DFT results

r2SCAN meta-GGA gives NdYbS3 (space group Cmcm) a maximum atomic-sphere spin moment excluding Nd 4f moments of 0.72 μB and an E(best non-AM order) − E(best AM order) of -17 meV per magnetic atom.